Compound & System & Functional & Remark & log10(net TOF / s⁻¹) at 150 °C, without competing reactions & log10(net TOF / s⁻¹) at 250 °C, without competing reactions & log10(net TOF / s⁻¹) at 350 °C, without competing reactions \\
\hline
amorphous SiO2 with 4.1 OH per nm² & reaction O-[C4H12NSi]* + Hf(OtBu)4 → O-Hf(OtBu)3* + [C4H12NSi]OtBu (Hf(OtBu)4 = tetrakis(tert-butoxo)hafnium) at a full inhibitor layer of bis(dimethylamino)dimethylsilane (bound by SiMe2(NMe2)2 + H* → SiC4H12N* + C2H7N; 2.1 per nm²), 1.45 nm² cell, gas at 10 Pa & transition-state theory on HSE06-D3(BJ)//r²SCAN+rVV10 & not checked against measurements; crowded by its periodic images; one patch of a glass that a learned potential made; the slab has a lower form; with estimated vibrations & -33.6 & -28.4 & -24.8 \\
amorphous HfO2 film surface with an areal OH density of 6.7/nm² & reaction O-H* + Ru(EtCp)2 → O-Ru(EtCp)* + EtCpH (Ru(EtCp)2 = bis(ethylcyclopentadienyl)ruthenium) at a full inhibitor layer of trimethoxy(propyl)silane (bound by Si(nPr)(OMe)3 + H* → SiC5H13O2* + CH4O; 2.5 per nm²), less one molecule per cell,, 1.19 nm² cell, gas at 10 Pa & transition-state theory on ωB97M-V//r²SCAN+rVV10 & not checked against measurements; a surface atom is drawn up, over an unknown barrier; an unconfirmed saddle; one patch of a glass that a learned potential made; the separated products may be too high; with estimated vibrations & -35.1 & -27.9 & -23.4 \\